First-principles data

crystal	symmetry	system	functional	remark	result
clean Mo(110) surface	-	C atom (in C6H13S; bonded to 3 H and C) of reacted HexSH (split into C6H13S (on Mo) and H (on Mo)), at a coverage of 0.89/nm²	RPBE ΔSCF on r²SCAN+rVV10 geometries	its lab check passed, but had no case like this; other products may be lower	core-level C 1s binding energy (from the Fermi level, calibrated to one measured line) 284.75 eV
InGaZnO4	P2/m	vacancy of O next to a vacancy of O, with its cations ordered, on the O site with 3 In + 1 Zn neighbours at a mean 2.12 Å and the O site with 3 In + 1 Zn neighbours at a mean 2.12 Å, net spin 1 μB at charge +1 and 0 μB at charge 0, in a metastable form at charge 0	r²SCAN	one charge is never the lowest (negative U); one charge would lose its carrier to a band; from an extrapolated curve; such barriers missed their lab check, and real ones can be far lower	Marcus capture barrier (electron capture at charge +1) 0.33 eV; Marcus capture barrier (hole capture at charge 0) 0.32 eV
the reaction AlHBr* → AlBr* + H* on W(110)	-	-	rev-vdW-DF2	-	Al-H distance in the transition state (breaking bond) 2.00 Å; magnitude of the transition state's imaginary frequency (rigid slab) 314 cm-1; net Bader charge on the adsorbate in the transition state -0.29 e; zero-point correction to the forward barrier -0.06 eV
wurtzite zinc(II) oxide	P6_3mc	defect pair of magnesium replacing zinc and a zinc-site vacancy, charge state 0, total spin 1, approximate point group C1	r²SCAN on HSE06 geometries	-	net spin on all the Mg atoms 0.00 electrons; net spin on all the O atoms 1.83 electrons; net spin on all the Zn atoms 0.17 electrons
scandium trialuminide	Pm-3m	vacancy-mediated migration of germanium, at an Al lattice site with a paired Al vacancy, rich limits bounded by the pure elements or by spontaneously forming vacancies, no competing compounds included	optB86b-vdW on r²SCAN geometries	the same calculation in r2SCAN missed its lab check; diffusion in real samples may be far faster	activation energy of diffusion with equilibrium vacancies (Al-rich) 2.29 eV; activation energy of diffusion with equilibrium vacancies (Sc-rich) 1.65 eV
clean Ru(0001) surface	-	(dimethylamino)trimethylsilane adsorbed, 1.01 nm² supercell	transition-state theory on rev-vdW-DF2//r²SCAN+rVV10	this method missed its lab check on desorption	Arrhenius activation energy of molecular desorption (250 °C) 1.07 eV; log10 of the rate constant of molecular desorption in s⁻¹ (150 °C) 5.9; log10 of the rate constant of molecular desorption in s⁻¹ (250 °C) 8.4; log10 of the rate constant of molecular desorption in s⁻¹ (350 °C) 10.0; log10 of the rate constant of molecular desorption in s⁻¹ (450 °C) 11.2
gaseous (tert-butyl)arsine (AsH2(tBu))	-	C atom (bonded to 3 H and C; one of 3 alike), isolated-molecule calculation	RPBE ΔSCF on r²SCAN+rVV10 geometries	its lab check passed, but lacked some of these elements	core-level C 1s binding energy (from the vacuum level, calibrated to one measured line) 290.46 eV; core-level C 1s binding-energy shift (relative to C bonded to 4 H in gaseous CH4) -0.38 eV
bare NiSi(010), in the setting Pnma, whose b is the shortest axis	-	MoCl5 adsorbed, 1.13 nm² cell	transition-state theory on rev-vdW-DF2//r²SCAN+rVV10	not checked against measurements; the slab has a lower form	Arrhenius activation energy of molecular desorption (250 °C) 3.72 eV; log10 of the rate constant of molecular desorption in s⁻¹ (150 °C) -25.4; log10 of the rate constant of molecular desorption in s⁻¹ (250 °C) -16.9; log10 of the rate constant of molecular desorption in s⁻¹ (350 °C) -11.2; log10 of the rate constant of molecular desorption in s⁻¹ (450 °C) -7.1
breaking of the Ge-S bond in a cluster model of GeS2, GeH2(OH)-SGeH3, on reaction with HF in the aqueous phase	-	explicit solvation by 3 further H2O, 1 mol dm⁻³ etchant, associative mechanism as an alternative to the lowest route found	ωB97M-V/SMD//B3LYP-D4	this method missed its lab check	Gibbs energy barrier at 25 °C (largest rise from the reactants or any minimum reached first) 74.3 kJ/mol
palladium	Fm-3m	sulfur at an interstitial site, at 1 bar S2, assuming no compound formation	RPBE on rescaled r²SCAN geometries	not checked against measurements; run without spin, though r2SCAN would give the crystal moments	log10 of the solubility in S atoms per host atom (100 °C) -3.1; log10 of the solubility in S atoms per host atom (400 °C) -4.1; log10 of the solubility in S atoms per host atom (800 °C) -4.5
dissociative electron attachment to gas-phase SeBr(NH2) yielding Br⁻ and Se(NH2)	-	-	r²SCAN-D4//ωB97X-D3(BJ)	not checked against measurements	thermochemical threshold energy at 0 K -1.15 eV
HfCl4 on alpha-Al2O3(1-102) bearing 4.1 singly coordinated OH and 4.1 bridging OH per nm²	-	adsorbed without dissociation, 0.82/nm²	RPBE-D3//r²SCAN+rVV10	not checked against measurements; a bond of the surface opens	adsorption energy (negative if bound) -2.57 eV